Computed values

At the DFT-PBE level, a film with its surfaces parallel to the (100) planes of LiAl<sub>3</sub> (about 10 Å thick) shows a workfunction of 4.04 eV. At the optB86b-vdW level, rhombohedral TiNbCN(11-20) (No. 160) (9.3 Å film) shows a workfunction of 3.80 eV.